First-principles data

transition-state theory on optB88-vdW//r²SCAN+rVV10 gives the reaction Ru(EtCp)2 → C14H17Ru* + H* (by C-H scission; Ru(EtCp)2 = bis(ethylcyclopentadienyl)ruthenium) at a full inhibitor layer of (dimethylamino)trimethylsilane (bound by SiMe3(NMe2) → SiC5H14N* + ½ H2; 1.9 per nm²), less one molecule per cell, on bare ruthenium(0001) (1.57 nm² cell, gas at 10 Pa) (remark: not checked against measurements; an unconfirmed saddle; assumes that the H is carried off; with estimated vibrations) a base-10 logarithm of the per-site net rate in s⁻¹ at 150 °C, assuming no competing reactions of 4.2, a base-10 logarithm of the per-site net rate in s⁻¹ at 250 °C, assuming no competing reactions of 4.1 and a base-10 logarithm of the per-site net rate in s⁻¹ at 350 °C, assuming no competing reactions of 4.1.
transition-state theory on HSE06-D3(BJ)//r²SCAN+rVV10 predicts that the reaction [C2H2N3]* + Ru(tmm)(CO)3 → [C2H2N3]Ru(tmm)(CO)2* + CO (Ru(tmm)(CO)3 = tricarbonyl(trimethylenemethane)ruthenium) at a full inhibitor layer of 1,2,4-triazole (bound by triazole + OH* → C2H2N3* + H2O; 3.4 per nm²), less one molecule per cell, on non-crystalline SiO₂ with 4.1 surface OH groups per square nanometer (1.45 nm² cell, gas at 10 Pa) (remark: not checked against measurements; from a constrained structure, not a true saddle; one patch of a glass that a learned potential made; the slab has a lower form; with estimated vibrations) has a base-10 logarithm of the per-site net rate in s⁻¹ at 150 °C, assuming no competing reactions of -17.7, a base-10 logarithm of the per-site net rate in s⁻¹ at 250 °C, assuming no competing reactions of -14.5 and a base-10 logarithm of the per-site net rate in s⁻¹ at 350 °C, assuming no competing reactions of -12.3.
transition-state theory on rev-vdW-DF2//r²SCAN+rVV10 predicts that the reaction HfCp2Me2 → Hf(C5H5)2Me* + Me* (HfCp2Me2 = bis(cyclopentadienyl)dimethylhafnium) at a full inhibitor layer of acetic acid (bound by AcOH → C2H3O2* + ½ H2; 7.4 per nm²), less one molecule per cell, on bare tungsten(110) (1.48 nm² cell, gas at 10 Pa) (remark: not checked against measurements; from a constrained structure, not a true saddle; the final products' energy is unknown; the inhibitors move aside, over an unknown barrier; with estimated vibrations) has a base-10 logarithm of the per-site net rate in s⁻¹ at 150 °C, assuming no competing reactions of -64.1, a base-10 logarithm of the per-site net rate in s⁻¹ at 250 °C, assuming no competing reactions of -52.6 and a base-10 logarithm of the per-site net rate in s⁻¹ at 350 °C, assuming no competing reactions of -44.8.
transition-state theory on optB88-vdW//r²SCAN+rVV10 gives the reaction Ru(EtCp)2 → Ru(EtCp)* + EtCp* (Ru(EtCp)2 = bis(ethylcyclopentadienyl)ruthenium) at a full inhibitor layer of hexanethiol (bound by HexSH → C6H13S* + ½ H2; 6.1 per nm²) on bare copper(111) (1.48 nm² cell, gas at 10 Pa) (remark: not checked against measurements; from a constrained structure, not a true saddle; the final products' energy is unknown; the inhibitors move aside, over an unknown barrier; with estimated vibrations) a base-10 logarithm of the per-site net rate in s⁻¹ at 150 °C, assuming no competing reactions of -135.3, a base-10 logarithm of the per-site net rate in s⁻¹ at 250 °C, assuming no competing reactions of -109.6 and a base-10 logarithm of the per-site net rate in s⁻¹ at 350 °C, assuming no competing reactions of -92.1.